DFT results

calcium titanate-type magnesium aluminate, Zn atom occupying a Mg lattice site (ZnMg), 1 in every 6 substituted by TPSS (remark: doubtful: it includes the strain energy of another functional's geometry) => substitution energy 3.0 eV
YPt6B2 [P-31m], Ga substituting for B, 1 in 6 by r²SCAN+SOC => substitution energy 1.6 eV
La<sub>2</sub>InGe<sub>2</sub> [P4/mbm], Hg atom occupying an In lattice site (HgIn), 1 in every 6 substituted by PET-OMAD-S (machine-learned potential) (remark: doubtful: the cell isn't fully relaxed) => substitution energy 0.0 eV
Co<sub>2</sub>AlSi<sub>2</sub> [P-3m1], Au atom occupying an Al lattice site (AuAl), 1 in every 6 substituted by PBEsol => substitution energy 2.2 eV
Sc<sub>8</sub>Se<sub>3</sub>S<sub>4</sub> [C2/m], N atom occupying a S lattice site (NS) (site 3 of 3), 1 in every 8 substituted by r2SCAN => substitution energy 0.8 eV
hcp titanium, Pd substitutional (PdTi), 1 in every 36 substituted by BEEF-vdW => substitution energy -0.8 eV
Sr<sub>2</sub>TaNb<sub>4</sub>O<sub>9</sub> [P4/mmm], N atom occupying an O lattice site (NO) (next to 2 Ta), 1 in every 18 substituted by r²SCAN+D3(BJ) => substitution energy 2.4 eV
Mg<sub>12</sub>AuIn<sub>3</sub> [P4/mmm], Pb atom occupying an In lattice site (PbIn) (site 1 of 2), 1 in every 6 substituted by HSE06 => substitution energy 0.0 eV